rhombohedral yttrium oxyfluoride, Pd incorporated on the Y sublattice (Pd(Y)); r²SCAN; Q_Bader(Pd), q = +1 1.46 e; Q_Bader(Pd), q = 0 1.20 e; Q_Bader(Pd), q = -1 0.86 e; Q_Bader(Pd), q = -2 0.51 e; Q_Bader(Pd), q = -3 -0.03 e